HSE12s gives Ta7MoSi4 (space group Immm) (two solute atoms near each other) a DOS near EF (about ±0.4 eV) of 0.476 states/eV per atom. r2SCAN+rVV10 predicts that ZrTiSeTe3 (space group Pm) has a DOS near EF (about ±0.4 eV) of 0.367 states/eV per atom. DFT (LDA) gives the neutral barium vacancy in BaCuO2 (space group P4/mmm) (32-atom host supercell) a DOS near EF (about ±0.4 eV) of 0.743 states/eV per atom. DFT-PBEsol gives niobium incorporated on the molybdenum sublattice (site 1 of 3) in TaW3Mo3N7 (space group Cm) (sublattice concentration 1/9) a DOS near EF (about ±0.4 eV) of 0.459 states/eV per atom.